| Crystal | Space group | System | Theory | Remark | Result |
|---|---|---|---|---|---|
| CaPd4O8 | R-3m | +1.5% biaxial strain in the (0001) plane | LDA | doubtful: the average over energy may be far from the value at the Fermi level itself, and can even change the other way | density of states within about 0.4 eV of the Fermi level 0.755 states/eV per atom |
| HfZrTi2As2 | Cmcm | - | HSE06 | - | density of states within about 0.4 eV of the Fermi level 0.415 states/eV per atom |
| CrTe2 (chromium ditelluride) | C2/m | spins up-up-down | mBEEF | - | density of states within about 0.4 eV of the Fermi level 0.519 states/eV per atom; spin polarisation near the Fermi level 9.10 %; largest spin moment on one atom 3.103 μB |
| Zr3Ni4Ge4 | Immm | +4.5% shear strain between [100] and [010] | AM05 | - | density of states within about 0.4 eV of the Fermi level 0.448 states/eV per atom |
| Ta2MoWSi2C6 | Cm | +2.4% biaxial strain in the (001) plane, other dimensions held | HSE06 | - | density of states within about 0.4 eV of the Fermi level 0.274 states/eV per atom; energy relative to the unstrained cell 23.39 meV/atom; mean in-plane stress, positive in tension 12.03 GPa |
| EuAg | Pnma | - | PBEsol | - | density of states within about 0.4 eV of the Fermi level 3.220 states/eV per atom; spin polarisation near the Fermi level 84.07 %; shear modulus (Hill average) 17.37 GPa; Young's modulus (Hill average) 45.62 GPa; largest spin moment on one atom 6.881 μB; Poisson's ratio (Hill average) 0.313 |
| Ta3NbW2C3 | P3m1 | P3m1 order with 25% unlike pairs | HSEsol | - | density of states within about 0.4 eV of the Fermi level 0.283 states/eV per atom |
| LaFe3Ge2 | P63/mmc | spins ferromagnetic | vdW-DF2 | - | density of states within about 0.4 eV of the Fermi level 0.877 states/eV per atom; spin polarisation near the Fermi level -29.28 %; largest spin moment on one atom 2.502 μB |
| Fe8Pt6CoPd | P-1 | at 10 GPa | PBEsol | - | density of states within about 0.4 eV of the Fermi level 0.905 states/eV per atom; spin polarisation near the Fermi level -15.14 %; largest spin moment on one atom 2.808 μB |
| Hf2NbTe6 | P-31c | - | HSE06+D3(BJ) | - | density of states within about 0.4 eV of the Fermi level 0.381 states/eV per atom |
| Sr4Au6AlGa | Fmm2 | - | HISS | - | density of states within about 0.4 eV of the Fermi level 0.448 states/eV per atom |
| Fe2Pt3Co7 | C2/m | - | HSE06 | - | density of states within about 0.4 eV of the Fermi level 0.211 states/eV per atom; spin polarisation near the Fermi level -18.53 %; largest spin moment on one atom 3.511 μB |